PET-OMat-S (machine-learned potential) run on rhombohedral Sn4CdS3Te2 [R3m, no. 160] finished: ΔE_f = -0.4 eV/atom
GGA-PBEsol run on trigonal Zn3SSeTe [P3m1, no. 156] finished: ΔE_f = -0.6 eV/atom
PET-OMat-S (machine-learned potential) run on orthorhombic LiLaSnP2 [Pmmm, no. 47] finished: ΔE_f = -0.8 eV/atom
LAK run on trigonal Au3InSn4 [P-3m1, no. 164] (remark: doubtful: it includes the strain energy of another functional's geometry) finished: ΔE_f = 0.1 eV/atom